Simulation summary

Formula	Symmetry	System	Theory	Remark	Result
ordered CaAl1.5Ga2.5	Amm2	+2% (010) biaxial strain	rSCAN	-	density of states within about 0.2 eV of the Fermi level 0.207 states/eV per atom
Nb2MoO8	Cmm2	at 2.5 GPa	PBEsol	-	volume 13.7 Å³ per atom
AuSbO2	R-3m	-	MACE-MPA-0 (machine-learned potential)	without LO-TO splitting	highest zone-center phonon frequency 451 cm⁻¹
Nb6Cr7	R-3m	-	r²SCAN	-	volume 14.7 Å³ per atom
SnHgSe2	I-42d	-	B1WC	-	calculated band gap 1.00 eV
Fe4IrPd3	P4/mmm	-	PBEsol	-	formation energy -0.02 eV per atom
Mg3Al2SiO8	Cm	-0.5% (010) biaxial strain	HSE06	-	calculated smallest direct gap 5.461 eV
HfFe2In	P4/mmm	-	HSE06	-	calculated band gap 0.00 eV
Hf4NbC4	I4/m	-3% (001) biaxial strain	r²SCAN	-	density of states within about 0.2 eV of the Fermi level 0.415 states/eV per atom; energy relative to the unstrained cell 35.28 meV/atom; mean in-plane stress, positive in tension -14.89 GPa
SrMgPd2Zn	I-4m2	-	PET-MAD-S 1.6 (machine-learned potential)	-	volume 20.7 Å³ per atom
Zr4FeIr3	I4/mmm	-	r²SCAN	-	net magnetic moment 0.25 μB per atom
Ba5Ga6	P-6m2	-	LDA+SOC	-	density of states within about 0.4 eV of the Fermi level 0.627 states/eV per atom
ZnSnCl6	R-3	-	PET-OMat-S (machine-learned potential)	-	volume 24.5 Å³ per atom
Ag6Co	R-3	-	MACE-MPA-0 (machine-learned potential)	-	lowest optical phonon at the zone centre (negative if imaginary) 79.88 cm⁻¹
ordered In0.25Ga0.5Al0.25P	P-42m	-	PBE0	-	calculated band gap 2.88 eV
Zr2TaTe6	C2/m	[100]–[010] shear strain: +4.5%	r²SCAN+rVV10	-	density of states within about 0.2 eV of the Fermi level 0.432 states/eV per atom